Computed values

Crystal; Symmetry; System; Functional; Remark; Result
Na2S; P63/mmc, No. 194; -; HSE06; -; computed minimum direct band gap 2.75 eV
AsSeSi(100) slab; C2/m, No. 12; -; r2SCAN+rVV10; -; VBM depth below vacuum 5.02 eV
Ca3LaCr2Ti2O12; P1; (001) surface; r2SCAN; -; surface energy σ 1.32 J m-2
CaZr(BO3)2; R-3; -; r2SCAN; -; formation energy -3.17 eV per atom
Zr3RhO; Cmcm; -; r2SCAN; -; "shear modulus μ 75.3 GPa; Young's modulus (Y) 196 GPa"
ScMnRh2; P4/mmm; -; r2SCAN; -; "ρ 8.36 g cm⁻³; signed distance to the hull of all other phases (positive above) -12 meV/atom; atomization energy per atom 5.33 eV per atom; DOS(E_F) 0.39 per eV per atom"
Ca2Cl2S; P-3m1, No. 164; -; r2SCAN; -; magnetic moment per atom 0.00 μB/atom
Ca2Co2Rh3B4; Fmmm; -; r2SCAN; not an altermagnet; "maximum spin polarization of the current over all directions 0.00 %; largest altermagnetic band splitting 0.00 eV; mean altermagnetic band splitting 0.000 eV"
As5BrCa8; I-4, No. 82; -; r2SCAN; -; "ρ 3.57 g cm⁻³; signed distance to the hull of all other phases (positive above) -5 meV/atom; atomization energy per atom 3.81 eV per atom"
C40 Ge2Nb; -; -; r2SCAN; -; V/N 16.2 A^3/atom
CaRh4Si3; P4/mmm, No. 123; -; r2SCAN; -; "shear modulus μ 71.3 GPa; Young's modulus (Y) 185 GPa"
In4O7Sn; Pmn21, No. 31; -; GW (G0W0@HSE06); -; computed band gap 3.22 eV